Calculated properties

[PBEsol (partly with r2SCAN force constants) + T-matrix and Boltzmann transport] diamond-cubic germanium [Fd-3m], Ca_{Ge} center, charge state -2, off-site Ca (interstitial–vacancy-like), free-carrier scattering neglected, defect concentration 1×10²⁰ cm⁻³ (remark: the same calculation in r2SCAN missed its lab check on dopants that give free carriers; from a small supercell, whose images affect the defect strongly; the host's gap nearly or wholly closes in this functional; rough, as an atom is too loosely held to be harmonic; sensitive to a small gap between the defect's levels): average rate of phonon scattering by defects at 0.5 THz = 0.42 ns⁻¹, average rate of phonon scattering by defects at 1 THz = 74 ns⁻¹, average rate of phonon scattering by defects at 1.5 THz = 130 ns⁻¹, average rate of phonon scattering by defects at 2 THz = 120 ns⁻¹, average rate of phonon scattering by defects at 3 THz = 99 ns⁻¹, average rate of phonon scattering by defects at 4 THz = 82 ns⁻¹
[transition-state theory on rev-vdW-DF2//r2SCAN+rVV10] otherwise bare Si(001)-(2×1) strained −3.0% in plane, reaction BH2* → BH* + H* (decomposition of an adsorbed fragment; the group's H moves to a surface Si atom that is three or more bonds from its site, and its B atom bonds to a surface Si atom that is two bonds from its site) at the two atoms of one dimer (Si-BH2 and Si-H), lateral cell area of 2.22 nm² (remark: r2SCAN+rVV10 missed its lab check on barriers; a state with two lone dangling bonds may have a lower, spin-polarized form; the surface rearranged as it relaxed): log10(k/s⁻¹) at 400 °C = 1.9, log10(k/s⁻¹) at 600 °C = 4.6, log10(k/s⁻¹) at 800 °C = 6.3, log10(k/s⁻¹) at 1000 °C = 7.5
[rev-vdW-DF2 on r2SCAN+rVV10 geometries] SiO₂ in a low-density amorphous state, one HCl molecule, bottleneck of one cell, ring = 8 Si + 8 O, d(bottleneck center–nearest atom) = 2.79 Å in the unperturbed host, guest–host d_min = 1.77 Å for H···O (remark: not checked against measurements; the glass is a bond-switching model; the top is approximate, as no saddle converged): gas permeation barrier, taken as the maximum insertion energy along the easiest path through the glass with respect to the free gas = 0.02 eV, activation energy for diffusion, from the most stable site to the top of the easiest path through the glass = 0.44 eV
[r2SCAN+rVV10] amorphous Si3N4 with 4.3 NH2 and 4.3 NH per nm², reaction N-H* + RuCp2 → N-Ru(C5H5)* + CpH (RuCp2 = bis(cyclopentadienyl)ruthenium) at a full inhibitor layer of acetic acid (bound by AcOH + NH2* → C2H3O2* + NH3; 4.3 per nm²), less one molecule per cell,, 1.16 nm² cell (remark: one patch of a glass that a learned potential made; the slab has a lower form): Bader charge on the reacting N atom in the transition state = -1.66 e, Bader charge on the reacting H atom in the transition state = 0.33 e, Bader charge on the reacting Ru atom in the transition state = 0.81 e, Bader charge on the reacting C atom in the transition state = -0.18 e
[one-shot HSE06 on r2SCAN+rVV10 orbitals and geometries] a free-standing (10-10) film of 6 cation layers cut from wurtzite (P63mc) ZnO, 2×1 cell, with 5 H2O taken up on each face per 34 Å² cell (remark: not checked against measurements; some molecules are loosely bound and turn easily; sensitive to the arrangement of H): IP − IP_bare (each from the bulk valence band edge and averaged over both faces) = 0.07 eV
[rev-vdW-DF2//r2SCAN+rVV10] non-crystalline HfO₂ with 6.7 surface OH groups per square nanometer, MoO2Cl2 adsorbed on a full inhibitor layer of acetylacetone (enol) (bound by Hacac + OH* → C5H7O2* + H2O; 3.3 per nm²), slab cell with a surface area of 1.19 nm² (remark: not checked against measurements; one patch of a glass that a learned potential made): ΔE_ads for the molecularly adsorbed state (negative = stable) = -0.56 eV
[HSE06-D3(BJ)//r2SCAN+rVV10] W native oxide, modeled as a-WO₃ with 4.1 OH/nm², reaction MoCl5 → MoCl4* + Cl* at a full inhibitor layer of butylphosphonic acid (bound by BuPO3H2 + OH* → PC4H10O3* + H2O; 1.4 per nm²), slab cell with a surface area of 1.46 nm² (remark: not checked against measurements; from a constrained structure, not a true saddle; one patch of a glass that a learned potential made): ΔE_TS (vs. separated reactants) = -0.80 eV, barrier height measured from the adsorbed state = 0.45 eV, transition-state destabilization by the inhibitor (positive if raised), inhibited minus uninhibited surface at their respective best sites = 0.15 eV
[transition-state theory on r2SCAN+rVV10] non-crystalline Al₂O₃ with 7.2 surface OH groups per square nanometer, reaction HfCp2Cl2 → Hf(C5H5)2Cl* + Cl* (HfCp2Cl2 = dichlorobis(cyclopentadienyl)hafnium), A = 1.11 nm², P = 10 Pa (remark: this method missed its lab check on sticking probabilities; one patch of a glass that a learned potential made; the slab has a lower form): log₁₀ of the Arrhenius prefactor for the surface reaction starting from the adsorbed state, in s⁻¹, at 250 °C = 12.4, log10(k/s⁻¹) from the adsorbed state at 250 °C = 10.8
[HSE06 ΔSCF on r2SCAN+rVV10 geometries] amorphous InGaZnO4 with 6.9 OH per nm², N atom (in C6H18N3Si; bonded to 2 C and Si; accepting an H bond from O; one of 3 alike) of reacted SiH(NMe2)3 (split into C6H18N3Si (on O) and H (on Ga)), coverage 0.86 per nm² (remark: its lab check passed, but had no case like this; one small patch, and a learned potential made the glass; the surface is metastable, as it has a lower form; other products may be lower): E_B(N 1s) (adsorbate-free surface E_vac = 0, calibrated to one experimental line) = 403.58 eV
[r2SCAN+rVV10] Rh(111) whose terrace holds 1.0 F atoms per nm², etch step *Rh + *F → RhF(g) (the Rh is an adatom, and takes F from the terrace), A = 0.99 nm² per surface cell (remark: its electronic state is in doubt; r2SCAN+rVV10's magnetism here may be an artefact; the open-shell product is less sure): ZPVE correction to the reaction energy to the isolated products = -0.03 eV
[HSE06-D3(BJ)//r2SCAN+rVV10] otherwise H-covered Si(001)-2×1, reaction Ge2H6(g) → GeH3* + GeH3* (dissociative adsorption; GeH3 goes to the Si atom and GeH3 to the C atom) at the two atoms of one dimer (bare Si and bare C), 2.36 nm² cell (remark: r2SCAN+rVV10 missed its lab check on barriers): ΔE‡ (from the adsorbed state) = 0.51 eV, relative energy of the transition state (zero = separated reactants) = -0.09 eV, energetic span δE, max(E_j − E_i) with state j after state i = 0.51 eV
[r2SCAN meta-GGA] substitutional Cl on Si sites at the WSi₂(110)/TaN(0001) interface (tetragonal WSi₂, Ta-terminated WC-type TaN), optimal segregation site, A = 0.71 nm² per solute, coincidence lattice of 4:9 surface meshes, azimuthal rotation 0.2°, TaN strained by 3.1% and 2.3% (remark: an idealized interface, with no sites tried inside the TaN): minimum Cl-Ta distance from the solute = 2.33 Å, minimum Cl-W distance from the solute = 2.43 Å, minimum Cl-Si distance from the solute = 2.63 Å, minimum Cl-N distance from the solute = 2.94 Å, net atomic charge of the Cl solute (Bader) = -0.88 e, Voronoi volume of the Cl solute = 14.9 Å³
[ωB97M-V//ωB97X-D3(BJ)] dissociative ionization of gas-phase CoFCl₂ by electron impact to give CoCl₂⁺ + F + 2e⁻ (remark: not checked against measurements): minimum energy thermochemically required for the reaction at 0 K = 13.46 eV
[r2SCAN meta-GGA] hcp Ru(10-10) with an ordered adlayer of one O atom per primitive surface cell, cut with its top layer 0.78 Å above the next, primitive surface cell (remark: the layer's order was imposed): d_Ru-O (mean, added atom–substrate bonds) = 2.00 Å
[DLPNO-CCSD(T)/CBS//B3LYP-D4 plus ωB97M-V/SMD solvation] Si-N cleavage reaction in silicon nitride wet etching by aqueous OH⁻ (model cluster Si(NHSiH₃)₂(NH₂)-NH₂), 3 additional explicit water molecules, 1 M etchant, associative mechanism (remark: this method missed its lab check; the change with temperature is unreliable; ωB97M-V's Si-N barriers are far below those from measured etch rates): base-10 logarithm of the per-bond Eyring rate in s⁻¹ at 80 °C and an etchant concentration of 1 mol L⁻¹ = 1.5
[RPBE//rev-vdW-DF2] the reaction CH3CCH3* + O* → CH3CCH2* + OH* on W(110): barrier height from the separately adsorbed reactants = 1.23 eV
[RPBE//rev-vdW-DF2] CH₃Cl* → CH₃* + Cl* on the Al-terminated RuAl(100) surface: forward barrier E_a,fwd, referenced to the adsorbed reactant = 0.32 eV, apparent activation energy relative to the gas-phase reactant = 0.36 eV
[DFT-LDA] Pca2₁ ZrO₂ with 6.25% Ba on cation sites, compensated by vacancies on 3.12% of O sites, (111) film, in-plane biaxial strain +2%, a single quasi-random Zr₃₀Ba₂O₆₂ configuration (remark: not checked against measurements; the polar phase is strongly distorted): unit-cell parameter a = 5.235 Å, lattice constant b = 5.057 Å, lattice constant c = 5.130 Å
[PBEsol on r2SCAN+rVV10 geometries] Ga-doped anatase TiO₂ with 2 Ga substituting for Ti and 1 oxygen vacancy per 12 formula units, lowest-energy arrangement identified, zero stress, space group C2/m, ideal anatase cell setting with a ≤ b (remark: this method missed its lab check): aa component of the electronic dielectric tensor = 6.08, high-frequency dielectric constant along b = 5.67, c-axis electronic dielectric constant = 5.73
[r2SCAN meta-GGA] lutetium monosilicide [Cmcm], Luᵢ center, lowest-energy non-dumbbell interstitial found, in an open site: defect relaxation volume (96-site supercell) = 24.9 Å³, Bader charge of the Lu interstitial = 0.57 e
[HISS] interstitial O near the interface of amorphous Al2O3 on amorphous InGaZn4O7, 2.5 Å into the amorphous InGaZn4O7 from interface 2, bonded to 3 In at charge 0, bonded to 3 In at charge -2 (remark: one site in one model; includes a wider rearrangement of the stack; the defect moves or rebonds away from this site; not converged with the cell's size; the same calculation in HSE06 missed its lab check): U_eff (q = -1) = -1.00 eV
[CCSD(T)//PBE0-D3(BJ)] the gas-phase reaction PMe3 + NH3 → PMe2(NH2) + CH4 (remark: not checked against measurements; the barrier from the reactants' complex may be much higher): one-step barrier height in enthalpy at 298 K with respect to the free reactants = 289.7 kJ/mol
[LAK on r2SCAN geometries] amorphous In-Zn oxide (In:Zn = 2:1), O atom (bonded to 4 In at 2.13 to 2.24 Å), defect-free, quenched sample 2 (remark: such values missed their lab check; a learned potential made the glass): ¹⁷O quadrupolar coupling constant C_Q = 2.06 MHz
[r2SCAN meta-GGA] Ga₂O₃ in the amorphous state, O atom (bonded to 3 Ga; to 4 Ga without the defect; 2.19 Å from the defect) at an O vacancy (charge +2; the missing O was bonded to 3 Ga; nearest metals Ga at 2.1 Å, Ga at 2.4 Å, Ga at 3.0 Å, Ga at 3.2 Å and Ga at 3.5 Å) (remark: not checked against measurements; a learned potential made the glass; the structure isn't a minimum in HSE06; includes a lasting rearrangement of the glass; without the cell's charged background, about 0.2 eV higher per unit of positive charge; with the core hole its sign may differ): initial-state O 1s core-level binding energy shift relative to the O average in the defect-free film = 0.17 eV, initial-state O 1s core-level shift (CLS) from the same atom's binding energy in the pristine structure = 0.19 eV